compound & space group & case & theory & remark & result \\
\hline
S segregated at the Σ5 (310)[001] symmetric tilt grain boundary in fcc Ag & - & most stable interstitial site, one solute atom per 1.07 nm² & r2SCAN meta-GGA & this method missed its lab check & energy change on moving the solute from a substitutional site in bulk Ag to the segregation site -0.41 eV \\
rhombohedral lanthanum aluminate & - & $\mathrm{C_{Al}}$ defect & r2SCAN with HSE06 band edges & a further charge may be stable; this method missed its lab check & most positive thermodynamically stable charge state 1 e; lower limit of the stable charge states -1 e \\
β-gallium oxide & C2/m, #12 & $\mathrm{Si_{Ga}}$ defect, tetrahedral Ga site, charge +1 & HSE06 hybrid DFT & - & d(Si–O) to the closest O atom 1.64 angstrom; radial force constant of the shortest Si–O pair 20.7 eV/Å²; silicon–oxygen separation for the 2nd to 3rd closest neighbouring oxygen atoms 1.65 angstrom; bond-stretching force constant between silicon and each of its 2nd to 3rd closest oxygen atoms 19.6 eV/Å²; interatomic distance r(Si–O) to the 4th closest O atom 1.66 angstrom; spring constant along the line from silicon to the 4th closest oxygen atom 18.1 eV/Å² \\
gaseous AlH3(py) & - & name: trihydrido(pyridine)aluminium & CCSD(T)//ωB97X-D3(BJ) & not checked against measurements & IP_vert 9.58 eV; IP_ad 8.41 eV; vertical electron affinity EA_v 0.35 eV; adiabatic electron affinity (AEA) 0.82 eV; vertical detachment energy (VDE) of the anion 1.02 eV \\